Simulation summary

When interstitial carbon near the 4H-SiC(11̄00)/SiO₂ interface (2.4 Å into the 4H-SiC from interface 1, bonded to 1 C + 2 Si at charge +2, bonded to 1 C + 3 Si at charge -2) is calculated with HISS (remark: one site in one model; shallow levels aren't counted; the defect moves or rebonds away from this site; its depth differs with its charge), the stable charge with the Fermi level at the VBM of 4H-SiC is 2 e and the stable charge with the Fermi level at the CBM of 4H-SiC is -2 e.
When a V_O defect in the vicinity of the interface between HfO₂ and the Ga-terminated (001) surface of GaAs (3.5 Å into the amorphous HfO2 from interface 2, the lower cation-terminated (001) face of GaAs against HfO2, at a site bonded to 2 Hf, Fermi level at the VBM of GaAs, against O2 molecules) is calculated with r2SCAN (remark: one site in one model; includes a wider rearrangement of the stack; the defect moves or rebonds away from this site; a lower structure may be missing; not checked against measurements), the formation energy (charge +2) is 2.43 eV.
When the reaction Si3H8* → SiH3SiH2* + SiH3* on Ni/Si-terminated NiSi(111) precovered with 8.6 CO per nm² (1.16 nm² cell) is calculated with RPBE//rev-vdW-DF2 (remark: the surface itself rearranges; the barrier may be too high, as the path starts above the reactants' lowest state; the layer rearranges into a higher form than its reference, and a lower one may exist; the reactant is unbound in this method, so this means little), the activation barrier from the adsorbed reactant is 4.29 eV.
We ran PBEsol on HSE06 geometries on Hg incorporated on the Ge sublattice (Hg_Ge) in rutile GeO₂ in P4₂/mnm, no. 136 (charge -1, spin 1/2, about D2h symmetry, nucleus: Ge with 6 O at 1.86 to 1.91 Å, 5.77 Å from the atom with the most spin, mean of 2 alike) (remark: the isotropic part lacks core polarization) and found that its isotropic ⁷³Ge hyperfine coupling a is 0.53 MHz and its axial ⁷³Ge hyperfine coupling b (A∥ = a + 2b) is -0.04 MHz.
We ran r2SCAN+rVV10//rev-vdW-DF2 on Al(N(CH3)2)2(acac) adsorbed on Al-terminated NiAl(100) (acac: acetylacetonate) (remark: the same calculation in rev-vdW-DF2 missed its lab check on binding energies) and found that its harmonic free energy of adsorption at 10 Pa (200 °C) is -2.75 eV, its harmonic free energy of adsorption at 10 Pa (300 °C) is -2.39 eV and its harmonic free energy of adsorption at 10 Pa (400 °C) is -2.03 eV.
We ran ωB97M-V/SMD//B3LYP-D4 on the first intermediate of Si–O bond scission in SiF₃-OSi(OH)₃ (SiO₂ cluster model) by HF in water (2 further explicit waters, etchant at 1 mol/L, associative path; at this point: adduct) and found that its Si-O Wiberg bond order (bond to the leaving group) is 0.67, its intrinsic atomic orbital charge on the central Si is 2.06 e and its intrinsic atomic orbital charge on the leaving O is -1.03 e.
We ran HSE06 (relaxed in HSE06) + transition-state theory with r2SCAN prefactors on a-Ga-Zn-O (Ga:Zn = 1:2) containing an H_i defect (156-atom sample no. 5) (remark: a learned potential made the glass; the activation energy is too high, to judge by measurements) and found that its log10 of the defect's diffusivity in cm²/s (charge +1, at 100 °C) is -19.7, its log10 of the defect's diffusivity in cm²/s (charge +1, at 200 °C) is -15.9 and its log10 of the defect's diffusivity in cm²/s (charge +1, at 300 °C) is -13.4.
When the reaction SiCl3N(C(CH3)(NCH3))(CH3)* → Me-amd* + SiCl3* on Co/Si-terminated CoSi2(110) (Me-amd: N,N'-dimethylacetamidinate) is calculated with rev-vdW-DF2 (remark: the saddle is mainly another motion than the bond's breaking), the N-Si distance in the transition state (breaking bond) is 1.85 Å, the magnitude of the transition state's imaginary frequency (rigid slab) is 127 cm-1, the net Bader charge on the adsorbate in the transition state is -0.94 e and the zero-point correction to the forward barrier is -0.05 eV.